First-principles data

- Hf(C2O4)(H2O)6²⁺ (aq), square antiprismatic, singlet, ligand bound by 2 carboxyl O; ligand, in any protonation state: oxalate: B3LYP-D4/C-PCM with no outer waters Hf–O(carboxy) bond length, shortest 2.118 angstrom, longest Hf–O coordination bond length to a carboxyl donor atom 2.138 angstrom, length of the shortest Hf–OH₂ bond 2.223 angstrom, longest Hf–OH2 bond length 2.282 angstrom
- amorphous InGaZnO4 (cooled at 270 K/ps), O atom (neighbours Zn at 1.96 Å (which has 4 O), Zn at 1.99 Å (5 O), In at 2.08 Å (4 O), Zn at 2.16 Å (4 O); 3.14 Å from the defect) at an O vacancy holding one H (charge +1; as H on metal; the missing O was bonded to 2 In and 1 Ga; nearest metals Ga at 1.5 Å, In at 2.2 Å, In at 2.7 Å, Ga at 3.5 Å and Ga at 3.6 Å): HSE06 ΔSCF on r²SCAN geometries (remark: not checked against measurements; a learned potential made the glass; without the cell's charged background, about 0.2 eV higher per unit of positive charge) oxygen 1s core-level binding energy minus its mean value in the film without defects -0.25 eV
- Si3Ge:Bi (P-4m2, [Bi] = 7.5×10²⁰ cm⁻³, 2.08% of Si sites), ordered alloy, periodic array of neutral dopants, site beside 2 Si and 2 Ge, at the undoped r2SCAN lattice, site symmetry mm2, no spin-orbit coupling: LAK on r²SCAN geometries (remark: not checked against measurements; another form is close in energy, and other methods may prefer it) root-mean-square matrix element for electron scattering by dopants, multiplied by the cell volume, at wavevector transfer 0.57 Å⁻¹ and 0.21 eV from the band edge 55 eV Å³
- gaseous RhH2Cl⁺, doublet, rearranged, cation of: chlorodihydridorhodium: ωB97X-D3(BJ) (remark: a ground state's spin is unsure) shortest Rh–H interatomic distance 1.648 angstrom, r(Rh-Cl) 2.111 angstrom